DFT results

[r²SCAN+rVV10] KMgInSb2 (Cmme): average volume per atom = 32.4 Å3/atom
[LDA] Sc2ZrFe (Cmcm): mass density = 5.29 g/cm3, N(EF) = 1.10 per eV per atom